Simulation summary

| Compound | Space group | Case | Method | Ionisation energy (DD-RSH-CAM) [eV] | Electron affinity χ calculated with DD-RSH-CAM [eV] |
|---|---|---|---|---|---|
| Li2OsO5 | I4mm | (110) surface | DD-RSH-CAM, with the vacuum from r2SCAN+rVV10 | 9.31 | 5.29 |
| MgTeO4 | Cmmm | (010) slab | DD-RSH-CAM, with the vacuum from r2SCAN+rVV10 | 9.90 | 5.39 |